NaNbB2O6 [Cc] was studied in r2SCAN, of the electrons alone, at long wavelengths, where its refractive index anisotropy (Δn) equals 0.116 and its real part of the refractive index equals 1.798.
Within r2SCAN, of the electrons alone, trigonal Ba2SeCl2 [P-3m1, trigonal] is found to have a refractive index anisotropy (Δn) of 0.058 and a real part of the refractive index of 1.889.
rhombohedral sodium trifluoroberyllate [R3, rhombohedral] was studied in r2SCAN, of the electrons alone, at long wavelengths, where its refractive index anisotropy (Δn) equals 0.003 and its real part of the refractive index equals 1.321.
monoclinic Tl2Ag2ThTe4 [C2/m, monoclinic] was studied in r2SCAN, of the electrons alone, at long wavelengths, where its refractive index anisotropy (Δn) equals 0.122 and its real part of the refractive index equals 3.205.